Calculated properties

Fe2AlGe (Fm-3m), Cr substituting for Fe, 1 in 16
functional: DFT (PBEsol)
density of states within about 0.4 eV of the Fermi energy: 0.814 states/eV per atom
spin polarization around the Fermi energy: -3.23 %
largest atomic spin magnetic moment: 2.063 μ_B

CaMg11Pd (C2/m), neutral Pd vacancy, 52-atom cell, from the pure elements
functional: DFT (r2SCAN)
ΔEf: 2.5 eV